Calculated properties

| Crystal | Space group | Case | Method | Remark | Dissolution energy of Al, referenced to bulk Al [eV] |
|---|---|---|---|---|---|
| hafnium mononitride | Fm-3m | Al_{i} | r2SCAN | not checked against measurements; it pushes an atom of N off its site | 9.13 |